{"formula": "tin sesquioxide", "sg": "R-3", "xc": "DD-RSH-CAM with spin-orbit coupling", "offset of the lowest direct gap above the band gap calculated with DD-RSH-CAM [eV]": 0.34}
{"formula": "sphalerite (zinc sulfide)", "xc": "DD-RSH-CAM with spin-orbit coupling", "offset of the lowest direct gap above the band gap calculated with DD-RSH-CAM [eV]": 0.00}
{"formula": "Sr3Hf2O7", "sg": "Ccce", "xc": "DD-RSH-CAM with spin-orbit coupling", "offset of the lowest direct gap above the band gap calculated with DD-RSH-CAM [eV]": 0.03}
{"formula": "K2Ca2Si2O7", "sg": "P-31m", "xc": "DD-RSH-CAM", "offset of the lowest direct gap above the band gap calculated with DD-RSH-CAM [eV]": 0.21}
{"formula": "Cd3Te2Se", "sg": "Cc", "xc": "DD-RSH-CAM with spin-orbit coupling", "offset of the lowest direct gap above the band gap calculated with DD-RSH-CAM [eV]": 0.00}
{"formula": "Ga2SiS", "sg": "I-42d", "xc": "DD-RSH-CAM with spin-orbit coupling", "offset of the lowest direct gap above the band gap calculated with DD-RSH-CAM [eV]": 0.19}
{"formula": "BaSrHfZrO6", "sg": "F-43m", "xc": "DD-RSH-CAM with spin-orbit coupling", "offset of the lowest direct gap above the band gap calculated with DD-RSH-CAM [eV]": 0.00}
{"formula": "tetragonal LaVO4", "sg": "I41/amd", "xc": "DD-RSH-CAM with spin-orbit coupling", "offset of the lowest direct gap above the band gap calculated with DD-RSH-CAM [eV]": 0.03}